Simulation summary

HSE06 hybrid DFT gives O-site vacancy in a low-density amorphous InGaZnO<sub>4</sub> model (5.24 g/cm³) (mean across sites) (remark: a learned potential made the glass; not checked against measurements; the RPA puts such levels lower in energy) a trap depth E<sub>c</sub> − E<sub>t</sub> (0/2+) of 0.17 eV and a (+2/0) charge transition level below the conduction band minimum, after any downhill hop in each charge state of 0.07 eV.